Calculated properties

RhCo4 in C2/m
functional: DFT (PBEsol)
formation energy: 0.07 eV per atom